DFT results

## Fm-3m Ar(110) on I-42d CuInSe2(101)
r²SCAN+rVV10 with HSE06 band edges results
barrier height for holes going from the film to the substrate: -5.51 eV
barrier height for electrons going from the substrate to the film: 4.16 eV

## BN(110) [F-43m] covered by Ba3GeO(010) [Pnma]
r²SCAN+rVV10 with HSE06 band edges results
barrier height for holes going from the film to the substrate: 3.73 eV
barrier height for electrons going from the substrate to the film: -1.48 eV

## Xe(110) [Fm-3m] covered by Sc4C3(110) [I-43d]
r²SCAN+rVV10 with HSE06 band edges results
barrier height for holes going from the film to the substrate: 6.94 eV
barrier height for electrons going from the substrate to the film: 0.939 eV

## Pb2ZrTiO6(110) [I4mm] [perovskite (100)] covered by InGaP2(001) [P-4m2] [zincblende (100)]
r²SCAN+rVV10 with HSE06 band edges results
barrier height for holes going from the film to the substrate: 1.34 eV